{"formula": "clean Au(111) single-crystal surface", "case": "ordered monolayer of the phosphonic acid C12H11O3P (R-PO(OH)2 → RPO3H* + ½ H2, R = biphenyl-4-yl)", "xc": "r2SCAN+rVV10 on rev-vdW-DF2 geometries", "remark": "not checked against measurements; without the herringbone reconstruction; a small difference, which magnifies errors", "reaction energy per additional molecule as coverage goes from 3.43 to 3.92 nm⁻² (negative if favourable) [eV]": -1.8, "reaction energy per additional molecule as coverage goes from 3.92 to 4.58 nm⁻² (negative if favourable) [eV]": -2.0}